DFT results

Compound; Space group; Method; Theoretical smallest direct gap [eV]; Theoretical E_g^SOC [eV]
orthorhombic CoF6LiTl2; Immm, no. 71; HSE06 hybrid DFT; 2.07; 1.96